DFT results

* Al<sub>6</sub>P<sub>2</sub>As<sub>3</sub>Sb in P3m1, No. 156, Sn<sub>As</sub> center (site 3 of 3), 1 out of 9: HSE06 (remark: doubtful) net spin moment of the cell 0.000 μB, largest spin moment on one atom 0.075 μB
* RbTlC<sub>2</sub>O<sub>6</sub> in R-3, No. 148, neutral H<sub>i</sub> center, 30-atom simulation cell: PBEsol net spin moment of the cell 1 μB, largest spin moment on one atom 0.218 μB
* TiS<sub>2</sub> in I4<sub>1</sub>/amd, No. 141, Re<sub>Ti</sub> center, 1 out of 8: PBEsol (remark: doubtful) net spin moment of the cell 0.420 μB, largest spin moment on one atom 0.157 μB
* Ba6ZrS8 in Fm-3m, neutral S vacancy (6-fold site), 30-atom cell: r2SCAN+D3(BJ)-ATM (remark: doubtful) net spin moment of the cell 0.331 μB, largest spin moment on one atom 0.010 μB
* MgMnC<sub>2</sub>O<sub>6</sub> in R-3, No. 148, neutral Mg<sub>Mn</sub> center, 40-atom simulation cell: mBEEF net spin moment of the cell 15 μB, largest spin moment on one atom 4.614 μB
* Ca2SnO4 in Pbam, W substituting for Sn, 1 in 4: LDA+U net spin moment of the cell 0.051 μB, largest spin moment on one atom 0.044 μB
* orthorhombic perovskite SrHfO<sub>3</sub> in Pnma, No. 62, Ca<sub>Hf</sub> center, 1 out of 8: PBEsol net spin moment of the cell 1.995 μB, largest spin moment on one atom 0.205 μB
* Ca<sub>2</sub>CoPt<sub>3</sub>Si<sub>4</sub> in P-4m2, No. 115, neutral Co<sub>Pt</sub> center (5-fold site), 30-atom simulation cell: PBEsol (remark: doubtful) net spin moment of the cell 1.191 μB